Calculated properties

Within HSE06 hybrid DFT, an O vacancy in amorphous In-Ga-Zn oxide (In:Ga:Zn = 3:2:1) (mean over sites, Fermi level at the conduction band minimum, against ½O2) (remark: a learned potential made the glass; not checked against measurements; some of its traps are shallow in r2SCAN, and may ionise in a larger cell) is found to have a ΔEf (charge 0) of 3.54 eV. Hf(HCl)(NH₂)Cl₂ adsorbed on the Hf/N termination of HfN(100) was studied in r2SCAN+rVV10//rev-vdW-DF2 (remark: the same calculation in rev-vdW-DF2 missed its lab check; the program warned about an electronic state), where its formation energy w.r.t. Hf(s) + HCl(g) + NH₃(g) + H₂(g) equals -7.00 eV.